Simulation summary

Ag2InGaTe4 (space group I-4), Te vacancy
functional: r²SCAN+rVV10 with HSE06 band edges
transition level (+2/0) above E_v: 0.16 eV
transition level (+2/0) below E_c: 0.97 eV
acceptor level (0/−1) above E_v: 0.49 eV
acceptor level (0/−1) below E_c: 0.64 eV
double acceptor level (−1/−2) above E_v: 0.88 eV
double acceptor level (−1/−2) below E_c: 0.25 eV

alpha-Zn2SiO4(10-11), outermost layer O (out of ZnO), subsurface Zn, Zn, O, Si, 2 O (out of 3 O) and 3 O, from the bulk band edges
functional: hybrid DFT (HSE06)
E_vac − E_VBM: 8.6 eV